Within r2SCAN with HSE06 band edges, Mn on Ti's site in BaTi4O9 (Pmmn) (site 4e at 0.25 0.63 0.25, in the growth that favours it most) (remark: further charges may be stable) is found to have a formation energy (EF = Eg/2) of 0.32 eV.

Within r2SCAN with HSE06 band edges, interstitial Ta in LuTaO4 (I41/a) (in the growth that favours it most) (remark: further charges may be stable; From another starting structure this defect rearranged the whole cell, so a lower form exists, its energies are upper limits, and its levels may be wrong) is found to have a formation energy (EF = Eg/2) of 0.41 eV.

Within r2SCAN with HSE06 band edges, a titanium dopant on a niobium site (Ti_Nb) in BaNb2O6 (Pbam, #55) (at the allowed chemical potentials that minimize its formation energy) is found to have a formation energy (EF = Eg/2) of 0.44 eV.

A manganese dopant on a scandium site (Mn_Sc) in Sr2BiScO6 (P21/c, #14) (at the allowed chemical potentials that minimize its formation energy) was studied in r2SCAN with HSE06 band edges (remark: further charges may be stable), where its formation energy (EF = Eg/2) equals 0.91 eV.

Within r2SCAN with HSE06 band edges, La on Ba's site in Ba3Sc4O9 (R-3m) (site 6c at 0 0 0.42, in the growth that favours it most) is found to have a formation energy (EF = Eg/2) of -0.62 eV.

A titanium interstitial (Ti_i) in TiSn7O16 (Immm, #71) (at the allowed chemical potentials that minimize its formation energy) was studied in r2SCAN with HSE06 band edges, where its formation energy (EF = Eg/2) equals -0.10 eV.

A scandium dopant on a hafnium site (Sc_Hf) in Ca2Al2Hf2O9 (Pbcn, #60) (at the allowed chemical potentials that minimize its formation energy) was studied in r2SCAN with HSE06 band edges, where its formation energy (EF = Eg/2) equals -0.67 eV.

Within r2SCAN with HSE06 band edges, a chromium dopant on a germanium site (Cr_Ge) in alpha-cristobalite GeO2 (P41212, #92) (at the allowed chemical potentials that minimize its formation energy) is found to have a formation energy (EF = Eg/2) of 1.17 eV.

Within r2SCAN+rVV10 with HSE06 band edges, an indium interstitial (In_i) in luzonite-type In3GaAs4 (P-43m, #215) (at the allowed chemical potentials that minimize its formation energy) (remark: further charges may be stable) is found to have a formation energy (EF = Eg/2) of 1.83 eV.

Within r2SCAN with HSE06 band edges, an aluminum dopant on a zinc site (Al_Zn) in ZnGa3ON3 (P1, #1) (1a site at x = 0.49, y = 0.5, z = 0.5, in equilibrium with the competing phases the host would decompose into) (remark: further charges may be stable) is found to have a formation energy (EF = Eg/2) of 0.16 eV.

Within r2SCAN with HSE06 band edges, an iron dopant on an indium site (Fe_In) in Bi3InO6 (R-3, #148) (Wyck. 3a, frac. coords. 0 0 0, most defect-favoring growth limit) (remark: further charges may be stable) is found to have a formation energy (EF = Eg/2) of -0.03 eV.

A chlorine dopant on an oxygen site (Cl_O) in spinel ZnSc2O4 (at the allowed chemical potentials that minimize its formation energy) was studied in r2SCAN with HSE06 band edges (remark: further charges may be stable), where its formation energy (EF = Eg/2) equals 0.54 eV.

A vanadium dopant on a germanium site in Hg2GeO4 (Fddd, #70) (host decomposition products as atomic reservoirs) was studied in r2SCAN+rVV10 with HSE06 band edges, where its formation energy (EF = Eg/2) equals -0.72 eV.

Within r2SCAN with HSE06 band edges, K on Ba's site in BaMgO2 (Cmcm) (in the growth that favours it most) (remark: further charges may be stable) is found to have a formation energy (EF = Eg/2) of -0.53 eV.

Within r2SCAN with HSE06 band edges, an aluminum dopant on a hafnium site (Al_Hf) in Ca2Hf7O16 (R-3, #148) (Wyckoff position 18f (0.0, 0.37, 0.89), at the chemical potential limit most favorable to the defect) is found to have a formation energy (EF = Eg/2) of 0.06 eV.

A lanthanum dopant on a calcium site (La_Ca) in Ca2BiGaO6 (P21/c, #14) (host decomposition products as atomic reservoirs) was studied in r2SCAN with HSE06 band edges (remark: further charges may be stable), where its formation energy (EF = Eg/2) equals -0.38 eV.

Within r2SCAN+rVV10 with HSE06 band edges, a fluorine dopant on an oxygen site (F_O) in K5AgO2S (P4/mmm, #123) (at the allowed chemical potentials that minimize its formation energy) is found to have a formation energy (EF = Eg/2) of 1.39 eV.

La on Ba's site in BaGeOF4 (Pbcm) (in the growth that favours it most) was studied in r2SCAN with HSE06 band edges (remark: further charges may be stable), where its formation energy (EF = Eg/2) equals 0.74 eV.

An aluminum-on-indium antisite (Al_In) in In3AlO6 (R-3, #148) (at the allowed chemical potentials that minimize its formation energy) was studied in r2SCAN with HSE06 band edges, where its formation energy (EF = Eg/2) equals 0.97 eV.

Within r2SCAN with HSE06 band edges, W on Nb's site in LaNbO4 (I41/a) (in the growth that favours it most) is found to have a formation energy (EF = Eg/2) of -0.89 eV.

Within r2SCAN with HSE06 band edges, a tin dopant on an antimony site (Sn_Sb) in Sb2O3 (Pccn, #56) (at the allowed chemical potentials that minimize its formation energy) is found to have a formation energy (EF = Eg/2) of 0.84 eV.

Within r2SCAN with HSE06 band edges, Al on Ti's site in Pb2ZrTiO6 (P4mm) (in the growth that favours it most) (remark: further charges may be stable) is found to have a formation energy (EF = Eg/2) of 0.26 eV.

Nb on Si's site in 3C-SiC (F-43m) (in the growth that favours it most) was studied in r2SCAN with HSE06 band edges (remark: further charges may be stable), where its formation energy (EF = Eg/2) equals 2.88 eV.

Within r2SCAN with HSE06 band edges, a magnesium dopant on a gallium site (Mg_Ga) in Ga4SiO8 (C2/m, #12) (most favourable growth environment for this defect, position 4i, (x, y, z) = (0.24, 0, 0.64)) (remark: further charges may be stable) is found to have a formation energy (EF = Eg/2) of 0.71 eV.